Computed values

Q: What does HSE give for Ir incorporated on the Si sublattice in 4H-silicon carbide (site 2b, first coordination shell 4 × C, average site–C distance 1.89 Å)?
A: The zero phonon line (hole capture at charge 0) is 1.76 eV, the relaxation energy (hole capture at charge 0) is 0.30 eV, the mean phonon energy (hole capture at charge 0) is 86 meV, the lower bound on the Huang Rhys factor (hole capture at charge 0) is 3.5, the classical barrier to nonradiative capture (hole capture at charge 0) is 1.79 eV and the emission peak if radiative (hole capture at charge 0) is 1.46 eV.